gas-phase reaction between AlH(CH₃)₂ and OH yielding AlH(CH₂)(CH₃) and H₂O by abstraction by transition-state theory with Eckart tunneling on CCSD(T)//ωB97X-D3(BJ) (remark: this method's rates of abstraction were about tenfold off measurements; in ωB97M-V at 300 °C it's limited by collisions, so only an upper bound; overstated, as the saddle lies below the reactants; the pair may be trapped as a complex) => log₁₀ of the rate coefficient in cm³ molecule⁻¹ s⁻¹ at 100 °C in the high-pressure limit -9.2, log₁₀ of the rate coefficient in cm³ molecule⁻¹ s⁻¹ at 200 °C in the high-pressure limit -9.2, log₁₀ of the rate coefficient in cm³ molecule⁻¹ s⁻¹ at 300 °C in the high-pressure limit -9.1, log₁₀ of the rate coefficient in cm³ molecule⁻¹ s⁻¹ at 400 °C in the high-pressure limit -9.1
Ti(CH₃)Cl₃ + Si₂H₆ → TiH(CH₃)Cl₂ + SiH₃SiH₂Cl (gas-phase ligand exchange) by transition-state theory with Eckart tunneling on PBE0-D3(BJ)//ωB97X-D3(BJ) (remark: not checked against measurements) => log₁₀ of the rate coefficient in cm³ molecule⁻¹ s⁻¹ at 100 °C in the high-pressure limit -29.0, log₁₀ of the rate coefficient in cm³ molecule⁻¹ s⁻¹ at 200 °C in the high-pressure limit -26.0, log₁₀ of the rate coefficient in cm³ molecule⁻¹ s⁻¹ at 300 °C in the high-pressure limit -24.0, log₁₀ of the rate coefficient in cm³ molecule⁻¹ s⁻¹ at 400 °C in the high-pressure limit -22.6
the gas-phase silylation WH2Cp2 + SiH2Cl2 → WH(SiHCl2)Cp2 + H2 by transition-state theory with Eckart tunneling on PBE0-D3(BJ)//ωB97X-D3(BJ) (remark: not checked against measurements) => log₁₀ of the rate coefficient in cm³ molecule⁻¹ s⁻¹ at 100 °C in the high-pressure limit -31.7, log₁₀ of the rate coefficient in cm³ molecule⁻¹ s⁻¹ at 200 °C in the high-pressure limit -28.3, log₁₀ of the rate coefficient in cm³ molecule⁻¹ s⁻¹ at 300 °C in the high-pressure limit -26.0, log₁₀ of the rate coefficient in cm³ molecule⁻¹ s⁻¹ at 400 °C in the high-pressure limit -24.4
the gas-phase abstraction Ru(EtCp)2 + CH3 → Ru(cyclo[C(CHCH3)CHCHCHCH])(EtCp) + CH4 by transition-state theory with Eckart tunneling on PW6B95-D3(BJ)//ωB97X-D3(BJ) (remark: not checked against measurements) => log₁₀ of the rate coefficient in cm³ molecule⁻¹ s⁻¹ at 100 °C in the high-pressure limit -16.9, log₁₀ of the rate coefficient in cm³ molecule⁻¹ s⁻¹ at 200 °C in the high-pressure limit -16.1, log₁₀ of the rate coefficient in cm³ molecule⁻¹ s⁻¹ at 300 °C in the high-pressure limit -15.6, log₁₀ of the rate coefficient in cm³ molecule⁻¹ s⁻¹ at 400 °C in the high-pressure limit -15.1